At the PET-OMat-S (machine-learned potential) level, BaCaSb (space group P4/nmm, No. 129) shows a ΔHf of -0.86 eV atom⁻¹.

According to DFT-PBEsol, Rh5Cu (space group P4/mmm, No. 123) has a lowest zone-center optical phonon frequency (negative if imaginary) of 93.97 cm⁻¹.

At the SOGGA level, Ta2CuAl (space group I4/mmm, No. 139) shows a DOS within ~0.2 eV of EF of 0.453 states/eV per atom, an average electron speed at the Fermi level of 4.931 10⁵ m/s, a ħω_p (directional average) of 5.399 eV, an intraband plasma frequency ωp (E ∥ ab) of 6.258 eV, a directionally averaged resistivity–mean free path product of 10.92 10⁻¹⁶ Ω m² and an ab-plane ρ × λ of 8.293 10⁻¹⁶ Ω m².

At the WC level, AlSb (aluminum antimonide) (space group F-43m, No. 216) (+1.6% biaxial strain in the (110) plane) shows an E_strain of 5.136 meV/atom and an average of the two in-plane principal stresses (tension taken as positive) of 1.707 GPa.

According to DFT-PBEsol, Ba2SrNa (space group P4mm, No. 99) (remark: doubtful) has a Drude ħω_p (c-axis component) of 1.677 eV.

According to DFT-PBEsol, Zr4IrGa (space group I422, No. 97) has a B0 of 136 GPa.

According to EAM (force field), Ta10MoW (space group C2/m) (+0.75% biaxial strain in the (001) plane) has a V/N of 17.7 A^3/atom.

According to DFT (LDA), HfZrS3Se (space group Pm) has a lowest zone-center optical phonon frequency (negative if imaginary) of 67.54 cm⁻¹.

At the DFT-HSE06 level, TlAsS2 (space group R3m) shows a ΔHf of -0.15 eV atom⁻¹.

At the N12 level, Sc2ZrZnN (space group P4/mmm) shows a V/N of 16.6 A^3/atom.

At the PET-OMat-S (machine-learned potential) level, MoSn3S6Se2 (space group C2/m, No. 12) shows a ΔHf of -0.36 eV atom⁻¹.

According to r2SCAN+D3(BJ)-ATM, Cs2PoBrCl5 (space group I4mm) (+3% biaxial strain in the (100) plane) has a lowest zone-center optical phonon frequency (negative if imaginary) of 26.96 cm⁻¹, an orientationally averaged electronic relative permittivity εr,∞ of 3.073 and a polarization-averaged long-wavelength refractive index of 1.753.